Q: What does r²SCAN+U give for Ba2Ni2ClF7 (P21/m, #11)?
A: The EFG Vzz (Cl) is 10.5 ×10²¹ V/m², the quadrupole asymmetry parameter for chlorine is 0.15, the absolute value of the nuclear quadrupole coupling constant of chlorine is 20.8 MHz and the highest zero-field quadrupole resonance frequency of the Cl nuclei is 10.5 MHz.